PET-OMat-S (machine-learned potential) run on Hg2SSe in I-42d, No. 122 finished: elastic stiffness c44 = 23.74 GPa, Poisson's ratio from the Hill-averaged bulk and shear moduli = 0.343, longitudinal sound speed in the polycrystalline material = 2.971 km s⁻¹, aggregate shear-wave velocity V_S = 1.453 km s⁻¹, elastic Debye temperature θ_D = 158.5 K
DFT-PBEsol run on MgHg3Te4 in I-42m finished: elastic stiffness c44 = 18.81 GPa, Poisson's ratio from the Hill-averaged bulk and shear moduli = 0.352, longitudinal sound speed in the polycrystalline material = 2.894 km s⁻¹, aggregate shear-wave velocity V_S = 1.381 km s⁻¹, elastic Debye temperature θ_D = 142.4 K